{"formula": "P-1 Ca2V2O7(001) on P-4m2 Ga2AsP(100) [zincblende (110)]", "xc": "r²SCAN+rVV10", "interface separation energy [J m-2]": 0.539, "minimum interfacial distance [Å]": 2.00, "interfacial dipole energy [eV]": -1.21}
{"formula": "I4/mmm WSi2(110) on Fm-3m Au(111)", "xc": "r²SCAN+rVV10", "interface separation energy [J m-2]": 2.55, "minimum interfacial distance [Å]": 2.51, "work function difference (WSi2 minus Au) [eV]": -0.946}
{"formula": "Fm-3m DyH2(111) on Fm-3m CoSi2(111)", "xc": "r²SCAN+rVV10", "interface separation energy [J m-2]": 3.00, "minimum interfacial distance [Å]": 2.94, "work function difference (DyH2 minus CoSi2) [eV]": -2.35}
{"formula": "Pmmn Cu3Sn(100) on Pnma SrCaGe(001)", "xc": "r²SCAN+rVV10 with HSE06 band edges", "remark": "this method failed a lab check: a barrier's change between two metals on one substrate", "φ_Bn [eV]": 0.478, "φ_Bp [eV]": 0.378}
{"formula": "SrS3", "sg": "Pmma, #51", "xc": "r2SCAN", "V/N [Å^3/atom]": 24.0}
{"formula": "Pnnm RuP2(010) on Pnma LaRhO3(110)", "xc": "r²SCAN+rVV10", "interface separation energy [J m-2]": 1.69, "minimum interfacial distance [Å]": 1.54, "interfacial dipole energy [eV]": 1.13}
{"formula": "Os–InAlP2(001) interface", "xc": "r²SCAN with HSE06 band edges", "remark": "this method failed a lab check: a barrier's change between two contacts on one III–V crystal; this method failed a lab check: a barrier's change between two nitrides or other such compounds on Si or Ge", "φ_Bn [eV]": 1.07, "φ_Bp [eV]": 1.16}
{"formula": "Yb–BP(110) interface", "xc": "r²SCAN with HSE06 band edges", "remark": "this method failed a lab check: a barrier's change between two contacts on one III–V crystal; this method failed a lab check: a barrier's change between two nitrides or other such compounds on Si or Ge", "φ_Bn [eV]": 1.28, "φ_Bp [eV]": 0.671}
{"formula": "Si0.96875Ge0.03125/Si0.25Ge0.75 interface grown on Si0.75Ge0.25(001)", "xc": "HSE06 + SOC", "conduction band offset of Si0.25Ge0.75 with respect to Si0.96875Ge0.03125 [eV]": 0.405, "valence band offset of Si0.96875Ge0.03125 with respect to Si0.25Ge0.75 [eV]": -0.648, "theoretical E_g(Si0.96875Ge0.03125) [eV]": 0.970, "theoretical E_g(Si0.25Ge0.75) [eV]": 0.728}
{"formula": "Fm-3m CaTe(100) on Pm-3m Ca3SnO(100)", "xc": "r²SCAN+rVV10", "interface separation energy [J m-2]": 0.649, "minimum interfacial distance [Å]": 2.22, "interfacial dipole energy [eV]": 0.768}
{"formula": "I4_1/amd Zr9S2(110) on a Pnma MoO3(100) substrate", "xc": "r²SCAN+rVV10 with HSE06 band edges", "remark": "this method failed a lab check: a barrier's change between two metals on one substrate", "φ_Bn [eV]": 0.141, "φ_Bp [eV]": 3.06}
{"formula": "PtS2/ZrNCl bilayer", "xc": "r²SCAN+rVV10 with HSE06 band edges", "remark": "this method failed a lab check: barrier for holes", "valence band offset of ZrNCl with respect to PtS2 [eV]": -0.510}
{"formula": "Cu(001) on ZnF2(110) (rutile structure)", "xc": "r²SCAN+rVV10", "interface spacing [Å]": 1.69}
{"formula": "Fm-3m NaCl(100)/R-3m Ba3P2O8(0001)", "xc": "r²SCAN+rVV10 with HSE06 band edges", "valence band offset of NaCl with respect to Ba3P2O8 [eV]": -1.07, "conduction band offset of NaCl with respect to Ba3P2O8 [eV]": -1.45}
{"formula": "Fm-3m NbN(100) on Im-3m Ra(110)", "xc": "r²SCAN+rVV10", "interface separation energy [J m-2]": 0.989, "minimum interfacial distance [Å]": 2.87, "work function difference (NbN minus Ra) [eV]": 0.817}
{"formula": "P6_3/mmc VP(10-10) on F-43m CdSe(110), fit 2", "xc": "r²SCAN+rVV10", "minimum interfacial distance [Å]": 2.59, "interfacial dipole energy [eV]": 0.171}